Computed values

Va$_\text{Hf}$ in m-HfO$_2$ (charge -3, spin 1/2, about C1 symmetry, nucleus: Hf with 7 O at 2.03 to 2.28 Å, 2.05 Å from the atom with the most spin) was studied in HSE06 (remark: this charge is never the stable one; the isotropic part lacks core polarization), where its isotropic ¹⁷⁷Hf hyperfine coupling a equals -20.9 MHz and its axial ¹⁷⁷Hf hyperfine coupling b (A∥ = a + 2b) equals 1.35 MHz.